Computed values

Compound; Case; Method; Remark; SAM packing density with the lowest energy per adsorbate (3.47 vs 3.97 vs 4.63) [molecules/nm²]
(111) face of bare silver; ordered monolayer of the phosphonic acid C12H11O3P (R-PO(OH)2 → RPO3H* + ½ H2, R = biphenyl-4-yl); r2SCAN+rVV10 on rev-vdW-DF2 geometries; this kind of calculation missed its lab check; 4.63